Simulation summary

formula; space group; case; theory; remark; result
Zr2Al3; -; (110) film, about 9 Å thick ({210} on the underlying cubic axes), with Ga for the outermost Al; r²SCAN; -; density of states within about 0.2 eV of the Fermi energy 0.721 states/eV per atom
Co₂Ni₃Cu₂; I4mm; -; SOGGA; -; "density of states within about 0.2 eV of the Fermi energy 0.869 states/eV per atom; spin polarization near the Fermi level -62.10 %; highest spin moment of any atom 1.678 Bohr magnetons"
TaSnSe₂(112̄0) slab; P6₃/mmc; 8.5 Å thick film; PBEsol; doubtful; density of states within about 0.2 eV of the Fermi energy 0.336 states/eV per atom
Nb₆Mo(100) slab; C2/m; 15.3 Å thick film; PBEsol; -; density of states within about 0.2 eV of the Fermi energy 1.115 states/eV per atom
ScCu₄P₂; R3̄m; -; HSEsol; -; density of states within about 0.2 eV of the Fermi energy 0.132 states/eV per atom
MgSc2Au4In; R-3m; (11-20) surface, 4.7 Å film; r²SCAN; -; density of states within about 0.2 eV of the Fermi energy 0.615 states/eV per atom
CoPTe; Pmn2₁; -; r²SCAN; -; density of states within about 0.2 eV of the Fermi energy 0.141 states/eV per atom
Hf₂PbC(112̄0) slab; P6₃/mmc; 5.0 Å thick film; HSE06; -; density of states within about 0.2 eV of the Fermi energy 0.490 states/eV per atom
ScPtCu; I4mm; -; PBEsol; -; "density of states within about 0.2 eV of the Fermi energy 0.528 states/eV per atom; mean Fermi speed 4.340 10⁵ m/s"
YPtZnAl2; I4mm; (100) surface, 10.2 Å film; r²SCAN; -; density of states within about 0.2 eV of the Fermi energy 0.607 states/eV per atom
Zr₅Te₄(101) slab; I4/m; 14.3 Å thick film; r²SCAN; -; density of states within about 0.2 eV of the Fermi energy 0.706 states/eV per atom
Co₅Pt₂(100) slab; C2/m; 8.0 Å thick film; r²SCAN; -; "density of states within about 0.2 eV of the Fermi energy 0.703 states/eV per atom; highest spin moment of any atom 2.179 Bohr magnetons"
ZrTa₂WC₄(112̄0) slab; R3m; 4.7 Å thick film; HSE06; -; density of states within about 0.2 eV of the Fermi energy 0.325 states/eV per atom
Ag₃GeS₄(010) slab; Pmn2₁; 13.6 Å thick film; GAM; -; density of states within about 0.2 eV of the Fermi energy 0.634 states/eV per atom
CrNiP(010) slab; Pnma; 5.2 Å thick film; r²SCAN; not the ground state; "density of states within about 0.2 eV of the Fermi energy 0.521 states/eV per atom; spin polarization near the Fermi level 10.29 %; highest spin moment of any atom 3.392 Bohr magnetons"
Mn₃Ni₂(110) slab; P4/mmm; 7.8 Å thick film; HSE06; -; "density of states within about 0.2 eV of the Fermi energy 0.280 states/eV per atom; highest spin moment of any atom 4.424 Bohr magnetons"
ordered SrMg₀.₅Zn₀.₅; -; (110) slab, ~8 Å thick; HSE06; doubtful; density of states within about 0.2 eV of the Fermi energy 0.883 states/eV per atom
Mg₂Pd₄Sn₃; -; (001) slab, ~9 Å slab cut parallel to {0001} of the hexagonal parent structure, with Ga occupying the outermost Sn sites; HSE06; -; density of states within about 0.2 eV of the Fermi energy 0.367 states/eV per atom
ErAuSn; P63mc; -; HSE06; -; "density of states within about 0.2 eV of the Fermi energy 0.117 states/eV per atom; spin polarization near the Fermi level 35.78 %; highest spin moment of any atom 3.025 Bohr magnetons"
NaFeH₃; P6₃/mmc; -; PBEsol+SOC; -; "density of states within about 0.2 eV of the Fermi energy 0.467 states/eV per atom; highest spin moment of any atom 1.770 Bohr magnetons; largest single-atom μ_orb (magnitude) 0.040 Bohr magnetons"
MoPt2-type WPt₂(010) slab; -; 5.9 Å thick film; r2SCAN+SOC; -; density of states within about 0.2 eV of the Fermi energy 1.073 states/eV per atom
TiW2; I4/mmm; (110) surface, 11.1 Å film; r2SCAN+SOC; -; density of states within about 0.2 eV of the Fermi energy 0.902 states/eV per atom
Sc2HfIn3; P4/mmm; (110) surface, 8.9 Å film; HSE06; -; density of states within about 0.2 eV of the Fermi energy 0.611 states/eV per atom
BaAl₂Sn₂(100) slab; I4/mmm; 4.7 Å thick film; r²SCAN; doubtful; density of states within about 0.2 eV of the Fermi energy 0.355 states/eV per atom
Rh3Cu; P-6m2; (11-20) surface, 8.0 Å film; r²SCAN; -; density of states within about 0.2 eV of the Fermi energy 1.342 states/eV per atom
VCo₂Si₃(112̄0) slab; R3m; 7.5 Å thick film; HISS; -; density of states within about 0.2 eV of the Fermi energy 0.314 states/eV per atom
Li₂UN₂(112̄0) slab; P3̄m1; 3.4 Å thick film; r²SCAN; -; "density of states within about 0.2 eV of the Fermi energy 0.252 states/eV per atom; spin polarization near the Fermi level 96.03 %; highest spin moment of any atom 1.616 Bohr magnetons"
Ru₂CoNi₃(112̄0) slab; P3m1; 5.2 Å thick film; r²SCAN; -; "density of states within about 0.2 eV of the Fermi energy 1.202 states/eV per atom; spin polarization near the Fermi level -30.82 %; highest spin moment of any atom 2.075 Bohr magnetons"
AgSn₄Sb₅; I4/mmm; -; HSE12s; -; density of states within about 0.2 eV of the Fermi energy 0.443 states/eV per atom
YPd₂Zn₄(100) slab; P4₂/mnm; 7.3 Å thick film; PBEsol; doubtful; density of states within about 0.2 eV of the Fermi energy 0.592 states/eV per atom
RhCo(110) slab; I4₁/amd; 10.2 Å thick film; PBEsol; -; "density of states within about 0.2 eV of the Fermi energy 1.729 states/eV per atom; spin polarization near the Fermi level -12.11 %; highest spin moment of any atom 1.954 Bohr magnetons"
Mg₈Bi(100) slab; I4/mmm; 9.7 Å thick film; MS-PBEl; -; density of states within about 0.2 eV of the Fermi energy 0.448 states/eV per atom